Calculated properties

Compound, Space group, Case, Theory, Remark, Result
α-quartz GeO₂, #152, Hf incorporated on the Ge sublattice, r2SCAN meta-GGA, this charge state isn't settled, Bader charge on Hf for defect charge state q = +3 2.68 e; Bader charge on Hf for defect charge state q = 0 2.66 e
GeSi3, P-4m2, "Hf on Si's site, an ordered alloy, on the 2g site with 2 Si + 2 Ge neighbours at a mean 2.38 Å", r2SCAN meta-GGA, "may be far off, from a poor partition", Bader charge on Hf for defect charge state q = 0 1.54 e
rhombohedral YOF, -, Hf incorporated on the Y sublattice, r2SCAN meta-GGA, "this charge state isn't settled; may be far off, from a poor partition", Bader charge on Hf for defect charge state q = +1 2.74 e; Bader charge on Hf for defect charge state q = -1 2.70 e
GaN, -, Hf incorporated on the Ga sublattice, r2SCAN meta-GGA, -, Bader charge on Hf for defect charge state q = +1 2.35 e
"chlorinated monoclinic HfO2(-111), with 9.2 Cl per nm²", -, "top Hf atom (originally bonded to 4 O and 3 Cl) carrying 3 Br (the surface has 3 Cl fewer), 1.31 nm² cell", r2SCAN+rVV10, includes the strain of a crowded layer, Bader charge of the Hf atom 2.39 e; combined Bader charge of the ligands -1.70 e; outward movement of the Hf atom 2.64 Å; shortest Hf–surface bond length 2.07 Å; number of bonds still linking the Hf atom to the surface 3
ferroelectric LiTaO3, R3c, Hf on Li's site, r2SCAN meta-GGA, -, Bader charge on Hf for defect charge state q = +3 2.71 e
(100) HfF₄ surface, -, "top Hf atom (originally bonded to 6 F) carrying 1 SCH3 (the surface has 1 F fewer), 1.52 nm² cell", r2SCAN+rVV10, -, Bader charge of the Hf atom 2.79 e; combined Bader charge of the ligands -0.47 e; outward movement of the Hf atom 0.04 Å; shortest Hf–surface bond length 2.02 Å; number of bonds still linking the Hf atom to the surface 4
cubic SrTiO₃, -, Hf incorporated on the Sr sublattice, r2SCAN meta-GGA, -, Bader charge on Hf for defect charge state q = +2 2.68 e
amorphous HfOF2, -, "top Hf atom (originally bonded to 6 F) carrying 1 Br (the surface has 1 F fewer), 1.39 nm² cell", r2SCAN+rVV10, one site of one small amorphous model, Bader charge of the Hf atom 2.78 e; outward movement of the Hf atom 0.04 Å; shortest Hf–surface bond length 2.01 Å; number of bonds still linking the Hf atom to the surface 5
YAG (Y₃Al₅O₁₂), -, Hf incorporated on the Y sublattice, r2SCAN meta-GGA, -, Bader charge on Hf for defect charge state q = +1 2.76 e
fluorinated m-HfO₂(1̄11) with 18.3 F/nm², -, "top Hf atom (originally bonded to already come out onto the surface, 6.3 Å from its site, and has 6 F) carrying 4 H (the surface has 4 F fewer), in a rebuilt form of the surface, 1.31 nm² cell", r2SCAN+rVV10, "the surface has many rebuilt forms, and lower ones may exist; the surface is metastable, as it has a lower form", Bader charge of the Hf atom 2.42 e; combined Bader charge of the ligands -2.07 e; outward movement of the Hf atom -1.26 Å; shortest Hf–surface bond length 2.11 Å; number of bonds still linking the Hf atom to the surface 2
zinc-blende ZnSe, F-43m, Hf on Zn's site, r2SCAN meta-GGA, -, Bader charge on Hf for defect charge state q = +2 2.06 e
Pb₂ZrTiO₆, #160, "Hf incorporated on the Pb sublattice, on the 3a site with 9 O neighbours at a mean 2.77 Å", r2SCAN meta-GGA, -, Bader charge on Hf for defect charge state q = +2 2.67 e
2H-MoSe₂, -, Hf incorporated on the Mo sublattice, r2SCAN+rVV10, this charge state isn't settled, Bader charge on Hf for defect charge state q = 0 1.84 e
As₂Se₃, #12, "Hf incorporated on the As sublattice, on the 4i site with 6 Se neighbours at a mean 2.68 Å", r2SCAN+rVV10, -, Bader charge on Hf for defect charge state q = +1 2.06 e; Bader charge on Hf for defect charge state q = -1 2.01 e
rhombohedral Sb₂Te₃, -, Hf incorporated on the Sb sublattice, r2SCAN+rVV10, -, Bader charge on Hf for defect charge state q = +1 1.81 e
(100) HfF₄ surface, -, "top Hf atom (originally bonded to 6 F) carrying 1 CH3 (the surface has 1 F fewer), 1.52 nm² cell", r2SCAN+rVV10, -, Bader charge of the Hf atom 2.78 e; combined Bader charge of the ligands -0.48 e; outward movement of the Hf atom 0.02 Å; shortest Hf–surface bond length 2.01 Å; number of bonds still linking the Hf atom to the surface 5
ScAl₇N₈, #8, "Hf incorporated on the Sc sublattice, an ordered alloy", r2SCAN meta-GGA, -, Bader charge on Hf for defect charge state q = +1 2.33 e
InAl₇N₈, #8, "Hf incorporated on the Al sublattice, an ordered alloy, on the 4b site with 4 N neighbours at a mean 1.89 Å", r2SCAN meta-GGA, -, Bader charge on Hf for defect charge state q = +1 2.33 e
α-GeSe, Pnma, Hf on Ge's site, r2SCAN+rVV10, -, Bader charge on Hf for defect charge state q = +2 2.00 e; Bader charge on Hf for defect charge state q = +1 1.83 e
ZrO2, Pca21, Hf on Zr's site, r2SCAN meta-GGA, -, Bader charge on Hf for defect charge state q = +2 2.71 e; Bader charge on Hf for defect charge state q = 0 2.73 e